TaTc3 (space group Pm-3m) (no spin) was studied in DFT-r2SCAN, where its volume per atom equals 15.2 Å^3/atom.
Within DFT-r2SCAN, the gadolinium copper germanide GdCuGe (space group P-6m2) is found to have a volume per atom of 19.9 Å^3/atom.